At the r²SCAN level, the MgLaPd2Ge2 (10-10) surface in P-3m1 (11.2-Å-thick slab) shows a work function of 4.38 eV.
At the r²SCAN+rVV10 level, Cd substituting for Ga (site 2 of 2) in InGa4Te7 in Pmn21 (1 in 8) shows a substitution energy of 0.10 eV.
At the HSE06+D3(BJ) level, a neutral Te antisite on the Se site (site 2 of 3) in In8Te4Se3S in P3m1 (48-atom supercell, elemental reference states) (remark: doubtful: it includes the strain energy of another functional's geometry) shows a formation energy of 0.19 eV.
According to r²SCAN, the Nb3Si2 (101) surface in P4/mbm (6.2-Å-thick slab) has a mean distance to the nearest neighbour of 2.512 Å, a distance between the film's outermost nuclei of 5.513 Å and a shortest distance between two atoms of 2.365 Å.
According to PBEsol, Co3NiCu6 in C2 has a volume of 10.9 Å³ per atom.
According to r²SCAN+D3(BJ)-ATM, a neutral F vacancy in ScOF in Fddd (48-atom cell, from the pure elements) has a formation energy of 6.54 eV.
According to LDA, Mg3Ni2In2 in R-3m (remark: doubtful: it includes the strain energy of another functional's geometry) has a formation energy of -0.14 eV per atom.
According to r²SCAN-L, the neutral O vacancy (next to 2 Ni and 2 Zn) in NiZn2O4 in Imma (periodic cell with 28 atoms) has a density of states within about 0.4 eV of the Fermi level of 0.286 states/eV per atom, a spin polarisation near the Fermi level of 11.99 %, a net spin moment of the cell of 2.511 μB and a largest spin moment on one atom of 0.697 μB.
According to PBEsol, a film, in (010) orientation, of WIrCo2 (~9 Å thick ({10-10} of the parent hexagonal lattice)) has a net magnetic moment of 0.16 μB per atom.
At the PBEsol level, the TaSn2 (010) surface in Fddd (4.9-Å-thick slab) shows a density of states within about 0.2 eV of the Fermi level of 0.749 states/eV per atom.
At the PBEsol level, the Co5Cu2 (100) surface in Immm (3.7-Å-thick slab) shows a surface energy of 2.64 J/m².
At the HSE06 level, a La dopant on a Sc site in Sc2AsS in R-3m (1 out of 14) shows a density of states within about 0.4 eV of the Fermi level of 0.319 states/eV per atom.
At the MS1 level, MnRhCoGe in F-43m (remark: doubtful: it includes the strain energy of another functional's geometry) shows a formation energy of -0.54 eV per atom.
According to vdW-DF2, the FeCoSi (010) surface in Pnma (5.6-Å-thick slab) (remark: doubtful: it includes the strain energy of another functional's geometry) has a surface energy of 1.35 J/m².
According to r²SCAN, GaAlS3 in R3c has a formation energy of -0.93 eV per atom.
At the r²SCAN+D3(BJ) level, a neutral native Si interstitial in Mg3Y3PtSi2 in P-62m (periodic cell with 27 atoms) shows a density of states within about 0.4 eV of the Fermi level of 0.348 states/eV per atom.